Computed values

- trigonal SnSi4C5 in #156: HSE06 (remark: doubtful: it includes the strain energy of another functional's geometry) formation energy 0.0 eV/atom